Calculated properties

According to r2SCAN meta-GGA, an ordered substitutional alloy with Te occupying 1/8 of the As sites in gallium monoarsenide (F4̄3m) (charge-neutral Ga₈As₇Te cell with F4̄3m symmetry) (remark: good to about 1 Å³) has a volume change per Te atom relative to the pure host of 19.7 Å³.